Crystal & Space group & System & Functional & Remark & Result \\
\hline
Ge$_5$SnS$_5$Te & P3m1, no. 156 & -3.6% biaxial strain in the (0001) plane, other dimensions held & DFT-LDA & - & strain energy 16.86 meV per atom; mean in-plane stress (negative in compression) -3.240 GPa \\
strontium magnesium hydride (SrMg$_2$H$_6$) & P-31m, no. 162 & -2.25% biaxial strain in the (11-20) plane, other dimensions held & optPBE-vdW & - & strain energy 4.296 meV per atom; mean in-plane stress (negative in compression) -2.192 GPa \\
MgAl$_2$O$_4$ spinel & - & +2% uniaxial strain along [110] & r2SCAN meta-GGA & - & strain energy 3.207 meV per atom; longitudinal stress in uniaxial tension (+) or compression (−) 5.382 GPa \\
AgLi2LaP2 & P-3m1 & -3% uniaxial strain along [0001] & r2SCAN+SOC & - & strain energy 6.332 meV per atom; longitudinal stress in uniaxial tension (+) or compression (−) -3.733 GPa \\
Be4SO3 & Amm2 & +1% biaxial strain in the (001) plane & optB86b-vdW & - & strain energy 1.619 meV per atom; mean in-plane stress (negative in compression) 3.110 GPa \\
CdHg2ZnTe4 & P-4m2 & +1% biaxial strain in the (110) plane & Stillinger-Weber (force field) & - & strain energy 1.095 meV per atom; mean in-plane stress (negative in compression) 0.541 GPa \\
Cd2Zn3SSe4 & R3m & -1.5% biaxial strain in the (11-20) plane & r2SCAN+rVV10 & - & strain energy 3.567 meV per atom; mean in-plane stress (negative in compression) -1.580 GPa \\
c-BP & - & +2% uniaxial strain along [110] & GFN1-xTB (tight binding) & - & strain energy 4.728 meV per atom; longitudinal stress in uniaxial tension (+) or compression (−) 6.234 GPa \\
Ga4AlP4Sb & Imm2 & -2% biaxial strain in the (001) plane & DFT-LDA & - & strain energy 7.325 meV per atom; mean in-plane stress (negative in compression) -2.841 GPa \\
geikielite (MgTiO$_3$) & R-3, no. 148 & -4.5% uniaxial strain along [0001], other dimensions held & rigid-ion Morse (force field) & - & strain energy 19.28 meV per atom; longitudinal stress in uniaxial tension (+) or compression (−) -13.44 GPa \\
Al$_3$BP$_3$As & Pmm2, no. 25 & +1.5% biaxial strain in the (001) plane, other dimensions held & MACE-MPA-0 (machine-learned potential) & - & strain energy 4.986 meV per atom; mean in-plane stress (negative in compression) 2.742 GPa \\
YAl$_2$ intermetallic & P6/mmm, no. 191 & +2% biaxial strain in the (0001) plane, other dimensions held & r2SCAN meta-GGA & doubtful & strain energy 10.86 meV per atom \\
bromellite (BeO) & - & +0.75% biaxial strain in the (11-20) plane & DFT-LDA & - & strain energy 1.116 meV per atom; mean in-plane stress (negative in compression) 3.811 GPa \\
InAl3Sb4 & Pmm2 & +1.6% uniaxial strain along [100] & r2SCAN+D4 & - & strain energy 1.883 meV per atom; longitudinal stress in uniaxial tension (+) or compression (−) 1.229 GPa \\
scandium selenide (Sc$_2$Se$_3$) & Immm, no. 71 & -0.5% uniaxial strain along [010] & DFT-LDA & - & strain energy 0.302 meV per atom; longitudinal stress in uniaxial tension (+) or compression (−) -0.856 GPa \\
GaGeTe & C2/m, no. 12 & +1.5% uniaxial strain along [100] & rVV10 & doubtful: it relaxed to a cell whose proportions differ from the given one's by over 8% & strain energy 1.433 meV per atom; longitudinal stress in uniaxial tension (+) or compression (−) 1.043 GPa \\